First-principles data

Formula & Symmetry & Case & Theory & Remark & Result \\
\hline
reaction Ni(iPr-dad)* → Ni* + iPr-dad* on Ni-terminated δ-Ni2Si(100) (axes b < a < c) & - & iPr-dad: 1,4-diisopropyl-1,4-diazabutadiene & optB88-vdW//rev-vdW-DF2 & this method puts whole depositions too far uphill & reaction energy (each species adsorbed separately) 0.07 eV \\
L12 ScIr₃ & Pm3̄m & r2SCAN-optimized geometry & r2SCAN+SOC + Boltzmann transport with a constant mean free path & not checked against measurements & transverse orbital magnetoresistance Δρ/ρ (averaged over three axes, with field times mean free path at 100 T nm) 0.68 %; transverse orbital magnetoresistance Δρ/ρ (averaged over three axes, with field times mean free path at 1000 T nm) 28 %; longitudinal orbital magnetoresistance Δρ/ρ (averaged over three axes, with field times mean free path at 100 T nm) 0.34 %; longitudinal orbital magnetoresistance Δρ/ρ (averaged over three axes, with field times mean free path at 1000 T nm) 10 % \\
gas-phase reaction Si(NMe2)3(dmp) → Si(NMe2)3 + dmp & - & dmp: 3-dimethylaminopropyl & a collision-limit estimate on ωB97M-V//PBE0-D3(BJ) & not checked against measurements & log10 of an upper bound on the high-pressure rate constant in s⁻¹ (200 °C) -20.6; log10 of an upper bound on the high-pressure rate constant in s⁻¹ (300 °C) -13.1; log10 of an upper bound on the high-pressure rate constant in s⁻¹ (400 °C) -7.9 \\
amorphous gallium zinc oxide with an atomic Ga:Zn ratio of 1:1 & - & Ga atom (bonded to 4 O; 3.48 Å from the defect) at interstitial H (charge +1; as a hydroxyl; nearest metals Zn at 2.3 Å, Zn at 2.4 Å, Zn at 2.5 Å, Zn at 2.8 Å and Zn at 3.2 Å) & r2SCAN meta-GGA & not checked against measurements; a learned potential made the glass; without the cell's charged background, about 0.2 eV higher per unit of positive charge; with the core hole its sign may differ & initial-state Ga 1s binding-energy shift (relative to its element's mean in the defect-free film) 0.34 eV; initial-state Ga 1s binding-energy shift (relative to the same atom without the defect) 0.05 eV \\
orthorhombic CaPdAl & Pbcm & r2SCAN-relaxed structure, c < a < b & PBEsol + Boltzmann transport with a constant mean free path & not checked against measurements & transverse orbital magnetoresistance Δρ/ρ (averaged over three axes, with field times mean free path at 100 T nm) 2.1 %; transverse orbital magnetoresistance Δρ/ρ (averaged over three axes, with field times mean free path at 1000 T nm) 54 %; longitudinal orbital magnetoresistance Δρ/ρ (averaged over three axes, with field times mean free path at 100 T nm) 0.71 %; longitudinal orbital magnetoresistance Δρ/ρ (averaged over three axes, with field times mean free path at 1000 T nm) 14 % \\
the aqueous reaction H2O + GeH(GeH3)(SiH3)2 → GeH4 + GeH(OH)(SiH3)2 & - & undissociated molecules at 1 mol/L in pure water, no explicit solvent & PBE0-D3(BJ)/SMD//B3LYP-D4 & checked against only a few measurements & Gibbs energy of reaction at 25 °C 32.5 kJ/mol \\
cubic InSb & F4̄3m & C_Sb at the (111) intrinsic stacking fault, charge state -1 & HSE06 on r2SCAN geometries (VASP) & not checked against measurements; the reference site may not be converged; uncertain by about 0.005 eV from the potential step across the fault & segregation energy (on the site nearest the fault plane, negative if bound, from the side of the polar fault on which the guest's energy is lower) 0.047 eV; segregation energy (on the lowest site near the fault, negative if bound, from the side of the polar fault on which the guest's energy is lower) 0.021 eV \\
amorphous SiO₂ surface with an OH density of 4.1 nm⁻² & - & reaction C2H5O* + H* → EtOH at a full inhibitor layer of ethanol (bound by EtOH + OH* → C2H5O* + H2O; 3.4 per nm²), 1.45 nm² periodic slab model & r2SCAN+rVV10 & this method missed its lab check on layers' densities and losses; one patch of a glass that a learned potential made; the slab has a lower form & reaction energy (to the separated products) 2.22 eV \\